First-principles data

| Crystal | Case | Method | Remark | Result |
|---|---|---|---|---|
| a-Se0.37Sb0.34S0.29 | - | r2SCAN+rVV10 | a learned potential made the glass | mass per unit volume 4.62 g/cc |
| amorphous hafnium yttrium aluminum lanthanum oxynitride (Y/(Hf+Y+Al+La) = 0.2, Al/(Hf+Y+Al+La) = 0.17, La/(Hf+Y+Al+La) = 0.15, N/(N+O) = 0.5) | - | r2SCAN+rVV10 | a learned potential made the glass; this method failed its lab check; its conductivities tend to be low | thermal conductivity at 600 K from Allen-Feldman theory 0.846 W/(m·K) |
| a-Se0.8S0.12In0.08 | - | r2SCAN | a learned potential made the glass | static dielectric constant 10.023 |
| a-Zr0.54Y0.32Hf0.14O1.84 | - | r2SCAN with HSE06's shift | a learned potential made the glass | theoretical band gap energy by the Tauc method 5.081 eV; n at 633 nm 2.124 |
| amorphous In73Hf27 oxide | - | r2SCAN | a learned potential made the glass | static dielectric constant 18.443 |
| amorphous Si64B36 oxynitride with 64% N | - | r2SCAN+rVV10 | a learned potential made the glass | specific heat capacity in the harmonic approximation at 100 K 0.195 kJ/(kg K); specific heat capacity in the harmonic approximation at 150 K 0.350 kJ/(kg K); specific heat capacity in the harmonic approximation at 200 K 0.495 kJ/(kg K); specific heat capacity in the harmonic approximation at 250 K 0.625 kJ/(kg K); specific heat capacity in the harmonic approximation at 300 K 0.738 kJ/(kg K); specific heat capacity in the harmonic approximation at 400 K 0.916 kJ/(kg K) |
| amorphous Ta67Si17Ti16 oxide | - | r2SCAN+rVV10 | a learned potential made the glass | density (d) 6.234 g/cc; Young's modulus 84.000 GPa; mean cation coordination number 5.246; average bond length 1.896 Å; formation energy E_f -3.046 eV/atom |
| a-As0.42Te0.35Ge0.23 | - | r2SCAN with HSE06's shift | a learned potential made the glass; this method failed a lab check: Tauc gap, between like materials | theoretical band gap energy by the Tauc method 0.624 eV |
| a-Si0.9Ca0.1O1.9 | - | r2SCAN with HSE06's shift | a learned potential made the glass | theoretical band gap energy by the Tauc method 7.205 eV; n at 633 nm 1.497 |
| a-Si0.58Zn0.33Sr0.09O1.58 | - | r2SCAN+rVV10 | a learned potential made the glass; this method failed its lab check; its conductivities tend to be low | thermal conductivity at 600 K from Allen-Feldman theory 0.752 W/(m·K) |
| amorphous carbon-hydrogen (76 at.% C and 24 at.% H, density 2.646 g/cm³) | - | r2SCAN+rVV10 | a learned potential made the glass; the glass is under strong stress | specific heat capacity in the harmonic approximation at 100 K 0.0868 kJ/(kg K); specific heat capacity in the harmonic approximation at 150 K 0.216 kJ/(kg K); specific heat capacity in the harmonic approximation at 200 K 0.376 kJ/(kg K); specific heat capacity in the harmonic approximation at 250 K 0.553 kJ/(kg K); specific heat capacity in the harmonic approximation at 300 K 0.735 kJ/(kg K); specific heat capacity in the harmonic approximation at 400 K 1.08 kJ/(kg K) |
| Ni0.54Ti0.27Zr0.19 metallic glass | - | r2SCAN | a learned potential made the glass; this method failed its lab check | total thermal conductivity at 600 K 8.80 W/(m·K) |
| a-Se0.79As0.16P0.05 | - | r2SCAN+rVV10 | a learned potential made the glass; its conductivities tend to be high | Cahill-Watson-Pohl minimum thermal conductivity at T = 300 K 0.24 W/(m·K); high-temperature k_min from the Cahill model 0.25 W/(m·K); longitudinal sound velocity 2.09 km/s; transverse elastic wave velocity 1.09 km/s |
| a-Al0.59Sr0.31Si0.1O1.4 | - | r2SCAN+rVV10 | a learned potential made the glass; this method failed its lab check; its conductivities tend to be low | thermal conductivity at 600 K from Allen-Feldman theory 0.965 W/(m·K) |
| a-Al0.39Hf0.37Zr0.24O1.8 | - | r2SCAN+rVV10 | a learned potential made the glass; this method failed its lab check; its conductivities tend to be low | harmonic Allen-Feldman heat conductivity at 300 K 0.923 W/(m·K); 300 K thermal diffusivity 0.363 mm²/s |
| a-Hf0.59Al0.24Ta0.17O1.96 | - | r2SCAN+rVV10 | a learned potential made the glass; this method failed its lab check; its conductivities tend to be low | thermal conductivity at 600 K from Allen-Feldman theory 0.983 W/(m·K) |
| amorphous Ti32Zr26W24B18 | - | r2SCAN | a learned potential made the glass; not converged | Seebeck coefficient (300 K) 3.1 uV/K |
| a-Al0.48Si0.24B0.19Zr0.09O1.67 | - | r2SCAN+rVV10 | a learned potential made the glass | mass per unit volume 2.88 g/cc |
| amorphous carbon-hydrogen (57 at.% C and 43 at.% H, density 1.752 g/cm³) | - | r2SCAN+rVV10 | a learned potential made the glass; this method failed its lab check; its conductivities tend to be low | thermal conductivity at 600 K from Allen-Feldman theory 1.29 W/(m·K) |
| amorphous silicon-boron-carbon-hydrogen (15 at.% Si, 10 at.% B, 43 at.% C and 32 at.% H, density 2.327 g/cm³) | - | r2SCAN+rVV10 | a learned potential made the glass; this method failed its lab check; its conductivities tend to be low | harmonic Allen-Feldman heat conductivity at 300 K 1.01 W/(m·K); 300 K thermal diffusivity 0.487 mm²/s |
| a-Si0.72P0.28O2.14 | - | r2SCAN+rVV10 | a learned potential made the glass | Cahill-Watson-Pohl minimum thermal conductivity at T = 300 K 1.0 W/(m·K); high-temperature k_min from the Cahill model 1.1 W/(m·K); longitudinal sound velocity 5.49 km/s; transverse elastic wave velocity 3.25 km/s |
| amorphous Ge22Te78 oxide | - | r2SCAN+rVV10 | a learned potential made the glass; this method failed its lab check; its conductivities tend to be low | thermal conductivity at 600 K from Allen-Feldman theory 0.562 W/(m·K) |
| amorphous AlN | C on N's site, mean over sites | HSE06 | this method failed its lab check in oxides; a learned potential made the glass | effective on-site correlation energy U at charge +1 0.69 eV; effective on-site correlation energy U at charge 0 -0.01 eV |
| a-Zr0.54Ta0.46O2.23 | - | r2SCAN | a learned potential made the glass | static dielectric constant 22.468 |
| a-O-Si (33.3 at.% Si, balance O) | oxygen interstitial, ⟨…⟩ over sites | HSE06 | this method failed its lab check; a learned potential made the glass; HSE06 spreads holes too much in silica | trap level Et − Ev (1+/0) 1.04 eV; trap depth Ec − Et (1+/0) 6.45 eV; trap level Et − Ev (0/1-) 4.18 eV; trap depth Ec − Et (0/1-) 3.31 eV; trap level Et − Ev (1-/2-) 4.56 eV; trap depth Ec − Et (1-/2-) 2.93 eV |
| a-Si0.95Mg0.05O1.95 | - | r2SCAN+rVV10 | a learned potential made the glass | high-frequency relative permittivity (ε∞) 2.17; static dielectric constant 4.09 |
| amorphous Al41Si26Mg19Sr14 oxide | - | r2SCAN+rVV10 | a learned potential made the glass | average Born effective charge of Al 2.60 e; average Born effective charge of Mg 2.01 e; average Born effective charge of O -1.76 e; average Born effective charge of Si 2.98 e; average Born effective charge of Sr 2.43 e |
| a-Hf0.76Ti0.24Ox | - | r2SCAN+rVV10 | a learned potential made the glass | specific heat capacity in the harmonic approximation at 100 K 0.127 kJ/(kg K); specific heat capacity in the harmonic approximation at 150 K 0.193 kJ/(kg K); specific heat capacity in the harmonic approximation at 200 K 0.245 kJ/(kg K); specific heat capacity in the harmonic approximation at 250 K 0.284 kJ/(kg K); specific heat capacity in the harmonic approximation at 300 K 0.313 kJ/(kg K); specific heat capacity in the harmonic approximation at 400 K 0.350 kJ/(kg K) |
| a-Se0.52Te0.21As0.18P0.09 | - | r2SCAN+rVV10 | a learned potential made the glass; its conductivities tend to be high | Cahill-Watson-Pohl minimum thermal conductivity at T = 300 K 0.26 W/(m·K); high-temperature k_min from the Cahill model 0.27 W/(m·K); longitudinal sound velocity 2.23 km/s; transverse elastic wave velocity 1.22 km/s |
| a-O-Si-N (36.4 at.% Si and 18.2 at.% N, balance O) | molybdenum on the silicon site | HSE06 | this method failed its lab check in oxides; a learned potential made the glass; HSE06 spreads holes too much in silica | site-to-site standard deviation of the ε(+1/0) transition level relative to the valence band maximum 0.47 eV; site-to-site standard deviation of the ε(0/-1) transition level relative to the valence band maximum 0.28 eV |
| a-Sb0.35Se0.3As0.2Sn0.15 | - | r2SCAN+rVV10 | a learned potential made the glass; this method failed its lab check; its conductivities tend to be low | thermal conductivity at 100 K from Allen-Feldman theory 0.161 W/(m·K); thermal conductivity at 150 K from Allen-Feldman theory 0.169 W/(m·K); thermal conductivity at 200 K from Allen-Feldman theory 0.173 W/(m·K); thermal conductivity at 250 K from Allen-Feldman theory 0.174 W/(m·K); thermal conductivity at 400 K from Allen-Feldman theory 0.176 W/(m·K); thermal conductivity at 500 K from Allen-Feldman theory 0.177 W/(m·K) |
| a-O-In-Ga-Zn (14.3 at.% In, 14.3 at.% Ga and 14.3 at.% Zn, balance O) | indium vacancy | HSE06 | this method missed its lab check; a learned potential made the glass; often inside a band | std. dev. over sites, vertical level vs. VBM, -2 → -3 0.18 eV |